Calculated properties

Task: estimate the r2SCAN result for tetragonal Ba$_3$In$_2$O$_6$ [I4/mmm].
Answer: mass per unit volume 6.40 g/cc, E$_{hull}$ (compound itself excluded from the hull) -16 meV atom⁻¹ and cohesive energy per atom 4.94 eV per atom